Simulation summary

Compound & Symmetry & Case & measured & Theory & Result \\
\hline
corundum-type In2O3 & R-3c, No. 167 & - & density 7.311 g/cm³ (hexagonal); In2O3 (Ia-3): cohesive energy 4.46 eV per atom (heats of formation) & r2SCAN meta-GGA & volumetric mass density 7.23 g/cm^3; E_compound − E_competing phases 21 meV per atom; E_coh 4.49 eV atom⁻¹ \\
SrCu2GeSe4(100) slab & Ama2, No. 40 & - & - & r2SCAN meta-GGA & E_surf 0.50 J/m² \\
Mn2Rh & I4/mmm, No. 139 & - & - & r2SCAN meta-GGA & mean atomic volume 14.1 A^3/atom \\
Nb16V15O76(SeO4) & Cm, No. 8 & - & - & r2SCAN meta-GGA & mean atomic volume 16.5 A^3/atom \\
LaCuAl3 & I4mm, No. 107 & - & - & r2SCAN meta-GGA & average energy of a set of vacancies 1.92 eV \\
Ca2Fe7O11 & C2/m & (101) surface & - & r2SCAN+rVV10 & work function 4.63 eV \\
In2GeSe & I-42d & - & - & r2SCAN meta-GGA & maximum phonon frequency ω_max at the Gamma point (no NAC) 244 cm-1 \\
BaSrHfZrO6 & F-43m & - & - & r2SCAN meta-GGA & volumetric mass density 6.80 g/cm^3; E_compound − E_competing phases 26 meV per atom; E_coh 6.89 eV atom⁻¹ \\
CuMnVO4 & Cmcm, No. 63 & - & - & r2SCAN+U & formation energy per atom -1.94 eV atom⁻¹ \\
EuNiN & P42/mmc, No. 131 & neutral N monovacancy, N-rich & - & r2SCAN meta-GGA & formation energy E_f 3.26 eV \\
Ba3B2N4 & P212121 & - & - & HSE06 hybrid DFT & calculated E_g 3.56 eV \\
BaBe(AsO4)F & Cc, No. 9 & - & - & r2SCAN's bands and phonons, by Fröhlich's formula & larger of the electron and hole Fröhlich coupling constants, using r2SCAN phonons 13.4 \\